[DFT-r2SCAN] Bi1 P1 Ti2(11-20) (P63/mmc, no. 194), 9.1 Å film: density of states within about 0.2 eV of the Fermi level = 0.540 states/eV per atom
[DFT-PBEsol] In2HfO5, (001) film, about 11 Å thick (on the ordered crystal's own axes): lattice constant a = 3.945 Å, lattice constant b = 10.78 Å, mean distance to the nearest neighbour = 2.030 Å, height between the outermost atoms = 8.522 Å
[HISS] CdSnWO6 (P42nm): theoretical band gap = 4.5 eV
[DFT-r2SCAN] Fe1 Nb1 Ta2 Zr2 (C2/m, no. 12): energy of formation = 0.0 eV/atom
[SevenNet-0 (machine-learned potential)] A15 Nb3Sn, Ta substitutional on Nb (TaNb), 1 in 24: substitution energy = 0.1 eV
[DFT-PBEsol] Ge1 Hf1 O4 (P4/nbm, no. 125), neutral Ge vacancy (VGe), 48-atom cell: net spin moment of the cell = 4 μB, largest spin moment on one atom = 0.669 μB
[optPBE-vdW] Au5CuSn6 (P-31m), (11-20) surface, 7.4 Å film: work function = 4.4 eV
[HISS] Hg1 Se4 Zn3(11-20) (P3m1, no. 156), 8.1 Å film: ionization energy = 6.5 eV